| crystal | space group | functional | remark | result |
|---|---|---|---|---|
| Lu2Pt2In | P4/mbm | SevenNet-0 (machine-learned potential) | - | shear modulus (Hill average) 27.03 GPa; Young's modulus (Hill average) 74.76 GPa; elastic constant C11 136.5 GPa; elastic constant C12 96.29 GPa; elastic constant C13 92.16 GPa; elastic constant C33 126.1 GPa |
| Al5TiW2 | P4/mmm, #123 | EAM (force field) | - | shear modulus (Hill average) 27.03 GPa; Young's modulus (Hill average) 74.91 GPa; elastic constant C11 139.9 GPa; elastic constant C12 116.9 GPa; elastic constant C13 92.50 GPa; elastic constant C33 117.2 GPa |
| Ge2Ir3Nb3Si | P-62m, #189 | PET-OMat-S (machine-learned potential) | - | shear modulus (Hill average) 95.71 GPa; Young's modulus (Hill average) 251.3 GPa; Poisson's ratio (Hill average) 0.313; longitudinal speed of sound in a polycrystal 5.375 km/s; transverse speed of sound in a polycrystal 2.805 km/s; elastic Debye temperature 373.9 K |
| Co2Cu7 | P-31m, #162 | EAM (force field) | - | shear modulus (Hill average) 53.62 GPa; Young's modulus (Hill average) 141.6 GPa; elastic constant C11 226.6 GPa; elastic constant C12 95.24 GPa; elastic constant C13 74.62 GPa; elastic constant C33 242.9 GPa |
| Ni8GaGe2 | Immm | PET-OMat-S (machine-learned potential) | - | shear modulus (Hill average) 61.37 GPa; Young's modulus (Hill average) 164.2 GPa; Poisson's ratio (Hill average) 0.338; longitudinal speed of sound in a polycrystal 5.379 km/s; transverse speed of sound in a polycrystal 2.660 km/s; elastic Debye temperature 389.2 K |
| HfO6Sc2Sr | R-3, #148 | DFT (r2SCAN) | - | shear modulus (Hill average) 72.16 GPa; Young's modulus (Hill average) 185.3 GPa; elastic constant C11 267.5 GPa; elastic constant C12 111.0 GPa; elastic constant C13 74.12 GPa |
| LaPdSr3 | I4mm, #107 | HSE03 | - | shear modulus (Hill average) 10.63 GPa; Young's modulus (Hill average) 26.47 GPa; elastic constant C11 34.80 GPa; elastic constant C12 11.96 GPa; elastic constant C13 9.85 GPa; elastic constant C33 25.14 GPa |
| AlO6Sc3 | R3, #146 | SevenNet-l3i5 (machine-learned potential) | - | shear modulus (Hill average) 83.79 GPa; Young's modulus (Hill average) 217.2 GPa; elastic constant C11 319.1 GPa; elastic constant C12 151.8 GPa; elastic constant C13 108.0 GPa; elastic constant C33 250.0 GPa |
| zinc-blende MgSe | F-43m | DFT (r2SCAN) | - | shear modulus (Hill average) 17.91 GPa; Young's modulus (Hill average) 47.80 GPa; elastic constant C11 61.49 GPa; elastic constant C12 41.48 GPa; elastic constant C44 26.43 GPa |
| Fe5NiPt4 | P4/mmm, #123 | PET-OMat-S (machine-learned potential) | - | shear modulus (Hill average) 84.61 GPa; Young's modulus (Hill average) 215.2 GPa; elastic constant C11 292.6 GPa; elastic constant C12 31.46 GPa; elastic constant C13 128.0 GPa; elastic constant C33 267.9 GPa |
| Cu6Ir | R-3m, #166 | SevenNet-l3i5 (machine-learned potential) | - | shear modulus (Hill average) 50.26 GPa; Young's modulus (Hill average) 137.3 GPa; elastic constant C11 277.5 GPa; elastic constant C12 157.7 GPa; elastic constant C13 105.5 GPa; elastic constant C33 251.1 GPa |
| CdCu2Te4Zr | Aem2, #39 | PET-MAD-S 1.6 (machine-learned potential) | doubtful: the cell is unstable against strain in DFT | shear modulus (Hill average) 9.88 GPa; Young's modulus (Hill average) 27.69 GPa; Poisson's ratio (Hill average) 0.401; longitudinal speed of sound in a polycrystal 3.220 km/s; transverse speed of sound in a polycrystal 1.309 km/s; elastic Debye temperature 141.6 K |